{"compound": "V4W3Rh", "space_group": "#47", "method": "r2SCAN", "unscreened free-carrier plasma energy ħω_p [eV]": 4.96, "smallest principal value of unscreened ħω_p [eV]": 4.69, "lowest volume plasmon energy Ep [eV]": 12.03, "localised surface plasmon Q factor (−ε1/ε2) for 633 nm light": 0.28, "solar-weighted absorptance of an optically thick sample [%]": 34, "VLT (10 nm film) [%]": 17}
{"compound": "L12 ZrAl3", "space_group": "Pm-3m", "method": "r2SCAN", "unscreened free-carrier plasma energy ħω_p [eV]": 6.80, "lowest volume plasmon energy Ep [eV]": 16.40, "localised surface plasmon Q factor (−ε1/ε2) for 633 nm light": 0.00, "solar-weighted absorptance of an optically thick sample [%]": 37, "VLT (10 nm film) [%]": 31, "average interband ε₂ between 800 and 2500 nm": 25}
{"compound": "LaNi4Ge2", "space_group": "#140", "method": "r2SCAN", "unscreened free-carrier plasma energy ħω_p [eV]": 3.40, "smallest principal value of unscreened ħω_p [eV]": 3.01, "lowest volume plasmon energy Ep [eV]": 14.82, "localised surface plasmon Q factor (−ε1/ε2) for 633 nm light": 0.06, "solar-weighted absorptance of an optically thick sample [%]": 46, "VLT (10 nm film) [%]": 32}
{"compound": "V3MoRu2", "space_group": "#65", "method": "r2SCAN", "unscreened free-carrier plasma energy ħω_p [eV]": 3.91, "smallest principal value of unscreened ħω_p [eV]": 3.74, "lowest volume plasmon energy Ep [eV]": 11.10, "solar-weighted absorptance of an optically thick sample [%]": 34, "VLT (10 nm film) [%]": 11, "width of the energy range where the principal components of Re ε differ in sign [eV]": 0.00}
{"compound": "Y2PtGa", "space_group": "#123", "method": "r2SCAN", "unscreened free-carrier plasma energy ħω_p [eV]": 4.35, "smallest principal value of unscreened ħω_p [eV]": 3.65, "lowest volume plasmon energy Ep [eV]": 11.90, "localised surface plasmon Q factor (−ε1/ε2) for 633 nm light": 0.50, "solar-weighted absorptance of an optically thick sample [%]": 39, "VLT (10 nm film) [%]": 32}
{"compound": "Sr2Au5Sn2", "space_group": "#12", "method": "r2SCAN", "unscreened free-carrier plasma energy ħω_p [eV]": 3.53, "smallest principal value of unscreened ħω_p [eV]": 3.31, "lowest volume plasmon energy Ep [eV]": 10.00, "localised surface plasmon Q factor (−ε1/ε2) for 633 nm light": 0.43, "solar-weighted absorptance of an optically thick sample [%]": 38, "VLT (10 nm film) [%]": 30}
{"compound": "YTi4Ru5", "space_group": "#123", "method": "r2SCAN", "unscreened free-carrier plasma energy ħω_p [eV]": 4.19, "smallest principal value of unscreened ħω_p [eV]": 3.39, "lowest volume plasmon energy Ep [eV]": 11.04, "solar-weighted absorptance of an optically thick sample [%]": 43, "VLT (10 nm film) [%]": 12, "width of the energy range where the principal components of Re ε differ in sign [eV]": 0.00}
{"compound": "IrAu5Zn6", "space_group": "#12", "method": "r2SCAN", "unscreened free-carrier plasma energy ħω_p [eV]": 6.31, "smallest principal value of unscreened ħω_p [eV]": 5.60, "localised surface plasmon Q factor (−ε1/ε2) for 633 nm light": 1.2, "solar-weighted absorptance of an optically thick sample [%]": 26, "VLT (10 nm film) [%]": 32, "width of the energy range where the principal components of Re ε differ in sign [eV]": 0.00}
{"compound": "Ru2B3", "space_group": "#194", "method": "r2SCAN", "unscreened free-carrier plasma energy ħω_p [eV]": 4.91, "smallest principal value of unscreened ħω_p [eV]": 4.31, "solar-weighted absorptance of an optically thick sample [%]": 52, "VLT (10 nm film) [%]": 34, "width of the energy range where the principal components of Re ε differ in sign [eV]": 0.00, "average interband ε₂ between 800 and 2500 nm": 13}
{"compound": "MoIr2Zn", "space_group": "P4/mmm", "method": "r2SCAN", "unscreened free-carrier plasma energy ħω_p [eV]": 6.90, "smallest principal value of unscreened ħω_p [eV]": 6.49, "lowest volume plasmon energy Ep [eV]": 13.15, "localised surface plasmon Q factor (−ε1/ε2) for 633 nm light": 0.09, "solar-weighted absorptance of an optically thick sample [%]": 35, "VLT (10 nm film) [%]": 13}
{"compound": "CeRu3Si2", "space_group": "#191", "method": "r2SCAN", "unscreened free-carrier plasma energy ħω_p [eV]": 3.51, "smallest principal value of unscreened ħω_p [eV]": 1.94, "lowest volume plasmon energy Ep [eV]": 17.28, "solar-weighted absorptance of an optically thick sample [%]": 41, "VLT (10 nm film) [%]": 25, "width of the energy range where the principal components of Re ε differ in sign [eV]": 0.00}
{"compound": "AgCu2SnTe4", "space_group": "#121", "method": "r2SCAN+rVV10", "unscreened free-carrier plasma energy ħω_p [eV]": 2.99, "lowest volume plasmon energy Ep [eV]": 14.45, "solar-weighted absorptance of an optically thick sample [%]": 67, "VLT (10 nm film) [%]": 61, "width of the energy range where the principal components of Re ε differ in sign [eV]": 0.00, "average interband ε₂ between 800 and 2500 nm": 8.2}